Computed values

r²SCAN+rVV10 run on NaTi(CO3)(PO4) (P21) finished: formation energy = -2.40 eV per atom
the study of a defect (r²SCAN, against HSE06's band edges) run on marcasite-type osmium ditelluride, H interstitial (H_i) finished: defect's formation energy in mid-gap, under the growth that favours it = 1.42 eV
DFT-r2SCAN run on SrMg3Ga2 (C2/m), (311) surface finished: work function = 3.70 eV
DFT-r2SCAN run on Sc4C3 (I-43d) (remark: no self-trapped carrier was found) finished: hole self-trapping energy = 0.00 eV